DFT results

When the complex formed by a La-on-Zr substitution and a Ti-on-Hf substitution in ordered Hf0.5Zr0.5O2 (Pc, no. 7) (polar orthorhombic phase, Hf and Zr in alternate (001) planes, charge -2, spin 1/2, about C1 symmetry, nucleus: Ti with 7 O at 1.92 to 2.48 Å, part of the defect and with the most spin) is calculated with hybrid DFT (HSE06) (remark: transition-metal guests' couplings missed their lab check; the orbital term is left out, and may be large), the A_dip(⁴⁷Ti) (A∥ = A_iso + 2A_dip) is 16.6 MHz.

When a Tc-on-Ti substitution in rutile TiO2 (charge -2, spin 3/2, about Cs symmetry, nucleus: Ti with 6 O at 2.00 to 2.03 Å, 3.58 Å from the atom with the most spin) is calculated with DD-PBE0 on HSE06 geometries (remark: hardly checked against measurements for such a metal; this charge is never the stable one; the orbital term is left out, and may be large), the A_dip(⁴⁷Ti) (A∥ = A_iso + 2A_dip) is 3.52 MHz.